Simulation summary

We ran r2SCAN on Ti6GaC5Sb (P-6m2) and found that its crystallographic density Dx is 5.45 g/cm3, its ΔE vs. competing phases is 33 meV atom⁻¹, its cohesive energy of the solid is 6.35 eV/atom and its density of states at the Fermi level is 0.23 per eV per atom.